| Compound | Symmetry | Method | Remark | Result |
|---|---|---|---|---|
| monoclinic TcSrN3 | C2/c, #15 | r2SCAN shifted to the HSE06 gap | - | calculated onset–gap separation (E_onset − E_gap) 0.03 eV; E_onset (direct absorption, α = 10/μm) 2.69 eV; 589 nm absorption coefficient due to k-conserving transitions 0.00 per μm; ideal solar conversion efficiency of a 0.5 micron thick PV cell without phonon-assisted absorption 10.2 % |
| monoclinic Ca6AsP2N | P21/c, #14 | r2SCAN shifted to the HSE06 gap | - | calculated onset–gap separation (E_onset − E_gap) 0.19 eV; E_onset (direct absorption, α = 10/μm) 2.41 eV; 589 nm absorption coefficient due to k-conserving transitions 1.3 per μm; ideal solar conversion efficiency of a 0.5 micron thick PV cell without phonon-assisted absorption 20.6 % |
| triclinic CoFeP2O8 | P1, #1 | r2SCAN+U shifted to the HSE06 gap | - | calculated onset–gap separation (E_onset − E_gap) 0.08 eV; E_onset (direct absorption, α = 10/μm) 1.88 eV; 589 nm absorption coefficient due to k-conserving transitions 15 per μm; ideal solar conversion efficiency of a 0.5 micron thick PV cell without phonon-assisted absorption 25.5 % |
| Li4GeIrO6 | C2 | r2SCAN shifted to the HSE06 gap | - | calculated onset–gap separation (E_onset − E_gap) 0.01 eV; E_onset (direct absorption, α = 10/μm) 1.72 eV; ideal solar conversion efficiency of a 0.5 micron thick PV cell without phonon-assisted absorption 26.1 % |
| RaCu2O2 | I41/amd | r2SCAN shifted to the HSE06 gap | - | calculated onset–gap separation (E_onset − E_gap) 0.25 eV; E_onset (direct absorption, α = 10/μm) 3.76 eV; 589 nm absorption coefficient due to k-conserving transitions 0.00 per μm; ideal solar conversion efficiency of a 0.5 micron thick PV cell without phonon-assisted absorption 5.6 % |
| tetragonal Ba8As5Br | I-4, #82 | r2SCAN+rVV10 shifted to the HSE06 gap | - | calculated onset–gap separation (E_onset − E_gap) 0.04 eV; E_onset (direct absorption, α = 10/μm) 2.20 eV; 589 nm absorption coefficient due to k-conserving transitions 6.3 per μm; ideal solar conversion efficiency of a 0.5 micron thick PV cell without phonon-assisted absorption 27.9 % |
| RbTl2MoCl8 | P2/m | r2SCAN+U+rVV10 shifted to the HSE06 gap | - | calculated onset–gap separation (E_onset − E_gap) 0.10 eV; E_onset (direct absorption, α = 10/μm) 0.78 eV; 589 nm absorption coefficient due to k-conserving transitions 12 per μm; ideal solar conversion efficiency of a 0.5 micron thick PV cell without phonon-assisted absorption 18.9 % |
| monoclinic CeK2I2Cl4 | C2/m, #12 | r2SCAN+rVV10 shifted to the HSE06 gap | - | calculated onset–gap separation (E_onset − E_gap) 0.27 eV; E_onset (direct absorption, α = 10/μm) 2.54 eV; 589 nm absorption coefficient due to k-conserving transitions 0.00 per μm; ideal solar conversion efficiency of a 0.5 micron thick PV cell without phonon-assisted absorption 11.8 % |
| orthorhombic AgNdBaS3 | Cmcm, #63 | r2SCAN+rVV10 shifted to the HSE06 gap | 4f levels left out | calculated onset–gap separation (E_onset − E_gap) 0.44 eV; E_onset (direct absorption, α = 10/μm) 3.83 eV; 589 nm absorption coefficient due to k-conserving transitions 0.00 per μm; ideal solar conversion efficiency of a 0.5 micron thick PV cell without phonon-assisted absorption 5.0 % |
| trigonal MoLiNaBr6 | P-31c, #163 | r2SCAN+U+rVV10 shifted to the HSE06 gap | - | calculated onset–gap separation (E_onset − E_gap) 0.33 eV; E_onset (direct absorption, α = 10/μm) 1.37 eV; 589 nm absorption coefficient due to k-conserving transitions 6.0 per μm; ideal solar conversion efficiency of a 0.5 micron thick PV cell without phonon-assisted absorption 21.5 % |
| orthorhombic Er2EuS4 | Pnma, #62 | r2SCAN shifted to the HSE06 gap | 4f levels left out | calculated onset–gap separation (E_onset − E_gap) 0.00 eV; E_onset (direct absorption, α = 10/μm) 2.70 eV; 589 nm absorption coefficient due to k-conserving transitions 7.7 per μm; ideal solar conversion efficiency of a 0.5 micron thick PV cell without phonon-assisted absorption 29.7 % |
| orthorhombic Si | Imma, #74 | r2SCAN shifted to the HSE06 gap | - | calculated onset–gap separation (E_onset − E_gap) 0.52 eV; E_onset (direct absorption, α = 10/μm) 2.75 eV; 589 nm absorption coefficient due to k-conserving transitions 1.6 per μm; ideal solar conversion efficiency of a 0.5 micron thick PV cell without phonon-assisted absorption 18.1 % |
| PtSnS | Pca21 | r2SCAN shifted to the HSE06 gap | - | calculated onset–gap separation (E_onset − E_gap) 0.45 eV; E_onset (direct absorption, α = 10/μm) 1.65 eV; 589 nm absorption coefficient due to k-conserving transitions 25 per μm; ideal solar conversion efficiency of a 0.5 micron thick PV cell without phonon-assisted absorption 21.2 % |
| Bi4Te3Se3 | Cm | r2SCAN shifted to the HSE06 gap with spin–orbit coupling | - | calculated onset–gap separation (E_onset − E_gap) 0.03 eV; E_onset (direct absorption, α = 10/μm) 0.99 eV; 589 nm absorption coefficient due to k-conserving transitions 75 per μm; ideal solar conversion efficiency of a 0.5 micron thick PV cell without phonon-assisted absorption 6.1 % |
| BaAu2GeSe2S2 | C2 | r2SCAN+rVV10 shifted to the HSE06 gap | - | calculated onset–gap separation (E_onset − E_gap) 1.03 eV; E_onset (direct absorption, α = 10/μm) 2.95 eV; 589 nm absorption coefficient due to k-conserving transitions 0.44 per μm; ideal solar conversion efficiency of a 0.5 micron thick PV cell without phonon-assisted absorption 13.6 % |
| monoclinic CrMn2K2O6 | C2, #5 | r2SCAN+U shifted to the HSE06 gap | - | calculated onset–gap separation (E_onset − E_gap) 0.52 eV; E_onset (direct absorption, α = 10/μm) 3.46 eV; 589 nm absorption coefficient due to k-conserving transitions 0.00 per μm; ideal solar conversion efficiency of a 0.5 micron thick PV cell without phonon-assisted absorption 2.7 % |
| orthorhombic Ce2LaLiN4 | Cmcm, #63 | r2SCAN shifted to the HSE06 gap | - | calculated onset–gap separation (E_onset − E_gap) 0.48 eV; E_onset (direct absorption, α = 10/μm) 2.52 eV; 589 nm absorption coefficient due to k-conserving transitions 0.15 per μm; ideal solar conversion efficiency of a 0.5 micron thick PV cell without phonon-assisted absorption 13.8 % |
| orthorhombic AlInMgS4 | Imma, #74 | r2SCAN shifted to the HSE06 gap | - | calculated onset–gap separation (E_onset − E_gap) 0.59 eV; E_onset (direct absorption, α = 10/μm) 4.07 eV; 589 nm absorption coefficient due to k-conserving transitions 0.00 per μm; ideal solar conversion efficiency of a 0.5 micron thick PV cell without phonon-assisted absorption 8.2 % |
| Fe(VO)2(PO4)2 | P21/c | r2SCAN+U shifted to the HSE06 gap | - | calculated onset–gap separation (E_onset − E_gap) 0.19 eV; E_onset (direct absorption, α = 10/μm) 3.59 eV; 589 nm absorption coefficient due to k-conserving transitions 0.00 per μm; ideal solar conversion efficiency of a 0.5 micron thick PV cell without phonon-assisted absorption 10.0 % |
| monoclinic Bi2NdK3Se6 | C2/m, #12 | r2SCAN+rVV10 shifted to the HSE06 gap | 4f levels left out | calculated onset–gap separation (E_onset − E_gap) 0.37 eV; E_onset (direct absorption, α = 10/μm) 3.05 eV; 589 nm absorption coefficient due to k-conserving transitions 0.00 per μm; ideal solar conversion efficiency of a 0.5 micron thick PV cell without phonon-assisted absorption 4.6 % |
| rhombohedral Bi2CdCs4 | R-3m, #166 | r2SCAN+rVV10 shifted to the HSE06 gap | - | calculated onset–gap separation (E_onset − E_gap) 0.75 eV; E_onset (direct absorption, α = 10/μm) 2.13 eV; 589 nm absorption coefficient due to k-conserving transitions 8.4 per μm; ideal solar conversion efficiency of a 0.5 micron thick PV cell without phonon-assisted absorption 14.5 % |
| monoclinic ScHo2K3Te6 | C2/m, #12 | r2SCAN+rVV10 shifted to the HSE06 gap | 4f levels left out | calculated onset–gap separation (E_onset − E_gap) 0.83 eV; E_onset (direct absorption, α = 10/μm) 2.77 eV; 589 nm absorption coefficient due to k-conserving transitions 0.00 per μm; ideal solar conversion efficiency of a 0.5 micron thick PV cell without phonon-assisted absorption 6.7 % |
| monoclinic C20H12Cl4N2 | P21/c, #14 | r2SCAN+rVV10 shifted to the HSE06 gap | - | calculated onset–gap separation (E_onset − E_gap) 0.21 eV; E_onset (direct absorption, α = 10/μm) 3.01 eV; 589 nm absorption coefficient due to k-conserving transitions 0.00 per μm; ideal solar conversion efficiency of a 0.5 micron thick PV cell without phonon-assisted absorption 2.9 % |
| Li2PbSiSe3S | Cm | r2SCAN shifted to the HSE06 gap | - | calculated onset–gap separation (E_onset − E_gap) 0.09 eV; E_onset (direct absorption, α = 10/μm) 2.82 eV; 589 nm absorption coefficient due to k-conserving transitions 0.00 per μm; ideal solar conversion efficiency of a 0.5 micron thick PV cell without phonon-assisted absorption 9.3 % |